formula	symmetry	system	theory	remark	¹¹⁵In nuclear quadrupole coupling constant [MHz]	integrated spin magnetization in the atom's Voronoi volume [electrons]
bixbyite In2O3	Ia-3	Ca on In's site, charge +1, spin 1, on the In site with 6 O at a mean 2.18 Å, about Ci symmetry, nucleus: In with 5 O at 2.08 to 2.21 Å, 2.55 Å from the atom with the most spin, mean of 2 alike	PBEsol on HSE06 geometries	a lower, rearranged state exists	96.5	-0.002